DFT results

Task: estimate the r2SCAN+rVV10 result for a top Al atom (originally bonded to 2 O and 2 F) carrying 2 OCH3 (the surface has 2 F fewer) on amorphous Al2O3 with 7.2 F per nm² (1.11 nm² cell) (remark: one patch of a glass that a learned potential made; the surface is metastable, as it has a lower form).
Answer: Al Bader charge 2.58 e, Q_Bader(ligands, total) -1.70 e, outward relaxation of the Al atom 0.30 angstrom, d_min(Al–surface) 1.78 angstrom and number of bonds still linking the Al atom to the surface 2